DFT results

formula & space group & system & method & remark & result \\
\hline
NbVC(0 1 0) surface & C2/m, monoclinic & film 7.5 angstroms in thickness & GGA-PBEsol & - & electronic density of states near the Fermi level (within about 0.2 eV) 0.763 states/eV per atom \\
BaRh₂In(101̄0) surface & R3̄m, rhombohedral & film 5.3 angstroms in thickness & r²SCAN+SOC & - & electronic density of states near the Fermi level (within about 0.2 eV) 0.689 states/eV per atom \\
Ge₃C & Imm2, orthorhombic & - & AM05 & - & electronic density of states near the Fermi level (within about 0.2 eV) 0.207 states/eV per atom \\
WRu3Si2 & P4/mmm & (110) surface, 8.1 Å film & rev-vdW-DF2 & doubtful & electronic density of states near the Fermi level (within about 0.2 eV) 0.522 states/eV per atom \\
CuGe₂P₃(0 1 0) surface & Imm2, orthorhombic & film 11.3 angstroms in thickness & HSE06 & - & electronic density of states near the Fermi level (within about 0.2 eV) 0.106 states/eV per atom \\
DyTiGe & - & (001) film, thickness ~8 Å, Sc replacing the outermost Dy atoms & HLE17 & - & electronic density of states near the Fermi level (within about 0.2 eV) 0.611 states/eV per atom; near-EF spin polarization 15.59 %; maximum local spin moment 1.014 μ_B \\
VCo₂Ga₃(1 1 0) surface & P4/mmm, tetragonal & film 3.9 angstroms in thickness & HSE06 & - & electronic density of states near the Fermi level (within about 0.2 eV) 0.369 states/eV per atom \\
PdCd & - & (110) film, thickness ~11 Å, Hg replacing the outermost Cd atoms & WC & doubtful & electronic density of states near the Fermi level (within about 0.2 eV) 0.450 states/eV per atom \\